Task: estimate the DFT (r2SCAN) result for the (010) facet of ZnMg₂Si₃N₆ [No. 8] (13.8-Å-thick slab).
Answer: ionisation energy 4.57 eV

Task: estimate the DFT (LDA) result for Bi substituting for Se (site 2 of 2) in WSSe [P-6m2] (1 in 16) (remark: doubtful: the moment doesn't fit the electron count, so bands are partly filled on this k-mesh).
Answer: computed electronic gap between occupied and empty levels 0.000 eV

Q: What does revPBE give for Co substituting for Si (site 4 of 6) in SiGe [Cm] (16.7% Co) (remark: doubtful)?
A: The cell spin magnetic moment is 0.222 Bohr magnetons and the maximum local spin moment is 0.189 Bohr magnetons.

Q: What does DFT (LDA) give for the (112̄0) facet of Al₂AsBi [No. 160] (4.2-Å-thick slab)?
A: The surface energy per unit area is 0.52 J m⁻².